Computed values

Q: What does HSE give for orthorhombic BaMg2AuSi [Fmm2]?
A: The N(E) within ~0.4 eV of E_F is 0.346 states/eV per atom.